With PBEsol on rescaled r²SCAN geometries, we obtain for intermetallic Nb$_{3}$Al [Pm$\bar{3}$n, cubic] a Fermi-level density of states D(E$_{F}$) of the bulk crystal of 1.70 states/(eV atom).